First-principles data

TaRu$_3$Al$_2$ (P4/mmm) (constrained to the TaRu$_3$In$_2$ lattice) was studied in DFT (LDA), where its DOS within ~0.2 eV of E$_F$ equals 0.438 states/eV per atom. Pd$_2$PtSn (P4/mmm) (biaxial ε$_∥$ = -1.5%, (001) plane) was studied in LAK (remark: doubtful: the average over energy may be far from the value at the Fermi level itself, and can even change the other way), where its DOS within ~0.2 eV of E$_F$ equals 0.315 states/eV per atom.